{"formula": "alpha-Al2O3", "sg": "R-3c", "case": "Ca on Al's site next to N on O's site, charge 0, C1 symmetry", "xc": "PBEsol at r²SCAN's lattice", "bond length N-O (at the defect) [Å]": 1.578}
{"formula": "HCOOH adsorbed on bare bixbyite In2O3(111)", "case": "coverage 0.56 per nm², intact", "xc": "rev-vdW-DF2//r²SCAN+rVV10", "remark": "at best metastable, as a reacted form is lower in r2SCAN+rVV10; a bond of the surface opens", "adsorption energy (negative if bound) [eV]": -0.82}
{"formula": "single HF molecule on an intact free-standing monolayer of InSe", "xc": "r²SCAN+rVV10", "remark": "r2SCAN+rVV10 missed its lab check on the few such cases measured", "adsorption energy (in its physisorption well, negative if bound) [eV]": -0.170}
{"formula": "α-cristobalite SiO2(101) at a hydroxyl coverage of 4.9 nm⁻² (one OH per silanol Si)", "case": "reaction O-Ta(NMe2)4* → O-TaH(NMe2)3* + MeN=CH2 (β-hydride elimination; following O-H* + Ta(NMe2)5 → O-Ta(NMe2)4* + HNMe2; the grafted Ta is bonded to one O of the surface), simulation cell of area 1.63 nm²", "xc": "r²SCAN+rVV10", "remark": "the saddle may be that of another motion; charges from the smooth valence density", "Bader charge of the reacting Ta atom at the transition state [e]": 2.57, "Bader charge of the reacting C atom at the transition state [e]": 0.69, "Bader charge of the reacting N atom at the transition state [e]": -1.33, "Bader charge of the reacting H atom at the transition state [e]": -0.45}
{"formula": "Au on Si's site near the interface of pseudomorphic Si0.75Ge0.25 on Si(001)", "case": "2.0 Å into the Si from interface 1, at a site bonded to 4 Si", "xc": "HSE", "remark": "one site in one model; this method missed its lab check", "isotropic Si-29 hyperfine coupling of the atom with the most spin (charge state 0) [MHz]": -123.6}
{"formula": "gaseous ZnMe(O2CH)", "case": "name: (formato)(methyl)zinc", "xc": "G0W0@ωB97X-D3(BJ)//ωB97X-D3(BJ)", "remark": "not checked against measurements", "binding energy of occupied level 14 (counted from the highest, with levels of like energy grouped) [eV]": 22.1, "binding energy of occupied level 15 (counted from the highest, with levels of like energy grouped) [eV]": 30.6, "binding energy of occupied level 16 (counted from the highest, with levels of like energy grouped) [eV]": 33.7}
{"formula": "diamond(100)-(2×1), with one H on each dimer atom", "case": "etch step (*C)2(*CH)CH + HF(g) → (*C)(*CH)CHF + *CH (HF breaking the C-C back bond), in-plane cell area of 1.01 nm²", "xc": "RPBE//r²SCAN+rVV10", "remark": "not checked against measurements", "adsorption energy before reaction (negative if bound) [eV]": 0.06, "reaction energy (from the separated reactants to the product) [eV]": 3.86}
{"formula": "SiOₓ (amorphous, x = 1.5, cell formula Si44O66)", "case": "reaction Si-O + NH3 → Si-NH2 + H-O of one molecule with one Si-O bond, at one typical 1.61 Å bond of the attacked SiO4 unit, leaving O shared by 2 Si with a bond angle of 165°, molecule adjacent prior to reaction", "xc": "r²SCAN+rVV10", "remark": "the glass is a bond-switching model; other bonds change too", "Bader charge of the attacked Si [e]": 3.27, "Bader charge of the leaving O [e]": -1.64, "Bader charge of the molecule's N [e]": -1.31, "Bader charge of the transferred H [e]": 0.46}
{"formula": "hydrogenated amorphous silicon carbonitride (SiCN:H) with 21% H (modelled as Si46N32C26H28)", "case": "reaction Si-C + HCl → Si-Cl + H-C of one molecule with one Si-C bond, lowest found in a search over such bonds", "xc": "rev-vdW-DF2 on r²SCAN+rVV10 geometries", "remark": "barely checked against measurements; the glass is a bond-switching model; this glass's gap and easiest reactions may be those of defects; probably about 0.2 eV too low, to judge by coupled cluster on molecules; the molecule may have easier ways to react", "transition-state energy (relative to the free gas and the empty glass) [eV]": 0.47}
{"formula": "short-circuited Ru(0001)/wurtzite AlN(0001)/Ru(0001) capacitor", "case": "8 cation planes thick, hcp Ru strained to fit the film, abrupt single-domain model, with 1 N added for each outermost cation at its top interface, polarized away from the top interface", "xc": "LDA on r²SCAN+rVV10 geometries", "remark": "the same calculation in HSE06 missed its lab check", "electron barrier (interface that the polarization points away from) [eV]": 2.87, "electron barrier (interface that the polarization points toward) [eV]": 2.80, "hole barrier (interface that the polarization points away from) [eV]": 1.45, "hole barrier (interface that the polarization points toward) [eV]": 1.51}
{"formula": "interstitial oxygen near the interface between amorphous Al2O3 and bixbyite In2O3(001)", "case": "d = 0.4 Å from interface 2 into a-Al2O3, first shell: 2 Al / 1 In (charge +2), 4 Al (charge -2)", "xc": "HISS", "remark": "one site in one model; the glass itself may hold the carrier; the defect moves or rebonds away from this site; its depth differs with its charge; a lower state of another sort isn't counted; the same calculation in HSE06 missed its lab check", "transition level above valence band of bixbyite In2O3 (+2/+1) [eV]": 0.87}
{"formula": "interstitial oxygen in amorphous indium gallium zinc oxide (In:Ga:Zn = 1:2:1)", "case": "at a site where it rests at charge 0 as a peroxide ion, with O bonded to Ga at 1.91 Å, Zn at 1.94 Å, and O bonded to Ga at 1.87 Å", "xc": "DD-PBE0", "remark": "a learned potential made the glass; not checked against measurements, and a related check on crystals missed; a single hole may be bound too weakly; one site in one model; includes a lasting rearrangement of the glass", "effective correlation energy U [eV]": -0.69}
{"formula": "the reaction Rh(hfac)(CO)2* → Rh(CF3C(O)CC(CF3)O)(CO)2* + H* on Rh(211) precovered with 5.6 Al per nm²", "case": "1.78 nm² cell, hfac: hexafluoroacetylacetonate", "xc": "harmonic transition-state theory on r²SCAN+rVV10//rev-vdW-DF2", "remark": "the same calculation in rev-vdW-DF2 missed its lab check on clean surfaces' barriers; it may split as it lands; the barrier may be too low, as DFT didn't follow the whole path; the slab's lower magnetic state isn't used; may be too fast, as any rise to the separated fragments isn't counted", "log10 of the forward rate constant in s⁻¹ (200 °C)": -7.3, "log10 of the forward rate constant in s⁻¹ (300 °C)": -3.6, "log10 of the forward rate constant in s⁻¹ (400 °C)": -1.0}
{"formula": "Ge(111), with one H on each top Ge atom", "case": "etch step (*Ge)3Ge• + BCl3(g) → (*Ge)3GeCl + BCl2(g) (the dangling bond taking Cl from BCl3), 1.25 nm² cell", "xc": "r²SCAN+rVV10", "remark": "this method missed its lab check on barriers; a lower path may exist; a state is metallic, and so sensitive to the k-mesh; no saddle was found; semilocal DFT tends to lower or remove radicals' barriers", "activation barrier (from the adsorbed state) [eV]": 1.84, "overall barrier (largest rise from any state to a later one, desorption included) [eV]": 1.84}
{"formula": "amorphous In-Ga-Zn oxide (In:Ga:Zn = 2:3:1)", "case": "O atom (neighbours Ga at 1.94 Å (which has 5 O), In at 2.07 Å (6 O), In at 2.16 Å (6 O); 3.02 Å from the defect) at interstitial H (charge -1; as H on metal; nearest metals In at 1.8 Å, Ga at 1.9 Å, In at 2.5 Å, Zn at 2.6 Å and In at 3.2 Å)", "xc": "LAK on r²SCAN geometries", "remark": "such values missed their lab check; a learned potential made the glass; usually not the lowest form at this charge", "quadrupole coupling C_Q of ¹⁷O [MHz]": 2.54, "field-gradient asymmetry η": 0.47}
{"formula": "Ruddlesden-Popper Ba4Zr3O10", "case": "(001) film at +2% biaxial strain, space group Cmce", "xc": "r²SCAN+rVV10", "remark": "not checked against measurements", "strain energy relative to the stress-free cell [meV per formula unit]": 190.8, "mean in-plane stress (positive if tensile) [GPa]": 5.5}